Computed values

formula	system	theory	remark	result
surface step Si3H8(ads) → SiH3SiH2(ads) + SiH3(ads) on Co/Si-terminated CoSi(100) with a preadsorbed Cl coverage of 8.5 nm⁻²	periodic surface cell of 1.17 square nanometres	harmonic transition-state theory on RPBE//rev-vdW-DF2	the surface itself rearranges; no saddle, and the path may rise further	common logarithm of the reaction probability per surface collision from the gas phase at 300 °C, layer blocking not included -36.2
gaseous GeH(NH2)3	name: triaminogermane	binary-encounter-Bethe (BEB) theory on G0W0 levels//ωB97X-D3(BJ)	not checked against measurements	Maxwellian-averaged ionization rate coefficient at an electron temperature of 2 eV 3.6e-16 m³/s; Maxwellian-averaged ionization rate coefficient at an electron temperature of 3 eV 2.8e-15 m³/s; Maxwellian-averaged ionization rate coefficient at an electron temperature of 5 eV 1.7e-14 m³/s; Maxwellian-averaged ionization rate coefficient at an electron temperature of 10 eV 8.7e-14 m³/s